## Y₂S₂Te (I4₁md)
revPBE results
remark: doubtful: it includes the strain energy of another functional's geometry
energy of formation: -1.55 eV per atom